compound  space group  functional  result
BaEuCl2F2  P4mm  HSE06  theoretical direct gap E_g^dir 3.22 eV
Mn3Ir  Pmmn  r²SCAN  mean atomic volume 14.2 Å³ per atom